With HSE06, we obtain for Cs substituting for Rb in Rb2VF4 (I4/mmm) (1 in 8) (remark: doubtful: it includes the strain energy of another functional's geometry) a substitution energy E_sub of 0.1 eV.
With r2SCAN, we obtain for a (010) film of Sr3Al2Ge2 (about 7 Å thick, with Sn for the outermost Al) an electronic DOS in a window of about ±0.2 eV centered on the Fermi energy of 0.751 states/eV per atom.
Calculations on a neutral barium self-interstitial in ordered Ba0.5Sr0.5Zn (P4/mmm) (32-atom host supercell, chemical potentials taken from the elemental phases) with HSE06 (remark: doubtful: it includes the strain energy of another functional's geometry) yield an E_form of 2.0 eV.
With r2SCAN, we obtain for CaIrFeGe2 (I-4m2) a net magnetization of 0.4 μ_B/atom.